DFT results

We ran r2SCAN on MgCuAg14 intermetallic [Amm2] and found that its ρ × λ (worst axis) is 13.1 ×10⁻¹⁶ Ω m².
We ran r2SCAN on Ag3Zn5 [Cmmm] and found that its ρ × λ (worst axis) is 10.4 ×10⁻¹⁶ Ω m².
We ran r2SCAN on TiRuP (titanium ruthenium phosphide) [Pnma] and found that its ρ × λ (worst axis) is 20.7 ×10⁻¹⁶ Ω m².
We ran r2SCAN+rVV10 on Y5Ge2Bi2 [Cmce] and found that its ρ × λ (worst axis) is 59.8 ×10⁻¹⁶ Ω m².
When Sr3Pd3Zn intermetallic [Cmcm] is calculated with r2SCAN, the ρ × λ (worst axis) is 27.9 ×10⁻¹⁶ Ω m².
When TiPd14Cu intermetallic [P4/mmm] is calculated with r2SCAN, the ρ × λ (worst axis) is 12.2 ×10⁻¹⁶ Ω m².
When LaScZn10 intermetallic [Pmmm] is calculated with r2SCAN, the ρ × λ (worst axis) is 21.4 ×10⁻¹⁶ Ω m².
When In3Ga4Sn4 intermetallic [Amm2] is calculated with r2SCAN, the ρ × λ (worst axis) is 15.7 ×10⁻¹⁶ Ω m².